* rutile germanium dioxide: revPBE+D3 (remark: doubtful: it includes the strain energy of another functional's geometry) formation energy -1.4 eV/atom; vs lab value: formation enthalpy = -580 kJ/mol (α, tetragonal)
* In$_{2}$Ga$_{2}$PAs$_{3}$ in Cm, monoclinic, (010) surface plane, 10.3 Å slab: PBEsol surface energy 0.6 J/m2
* LaPt$_{2}$GeSi, (010) film, approximately 11 Å in thickness, {100}-oriented in the parent tetragonal frame, scandium in place of the outermost lanthanum: r2SCAN+SOC density of states within about 0.2 eV of the Fermi level 0.459 states/eV per atom
* ordered Cr$_{2}$S$_{1.5}$Se$_{1.5}$ in R3, rhombohedral: r2SCAN lattice constant a 6.112 Å, lattice constant c 17.23 Å
* magnesium metavanadate in C2/m, monoclinic, (010) surface plane, 3.5 Å slab: PBE+U electron affinity 4.5 eV
* Li$_{4}$ClF$_{3}$ in Pm$\bar{3}$m, cubic: MACE-MPA-0 (machine-learned potential) volume 11 Å³/atom
* In4TeSe2S in P3m1, P substituting for S, 1 in 4: r2SCAN (remark: doubtful: the moment doesn't fit the electron count, so bands are partly filled on this k-mesh) net spin moment of the cell 0.754 μB, largest spin moment on one atom 0.108 μB
* ordered Zn$_{0.5}$Cd$_{0.5}$O in P$\bar{4}$m2, tetragonal: SCAN (remark: doubtful: it includes the strain energy of another functional's geometry) energy of mixing from ZnO and CdO in the F-43m structure 20.24 meV/atom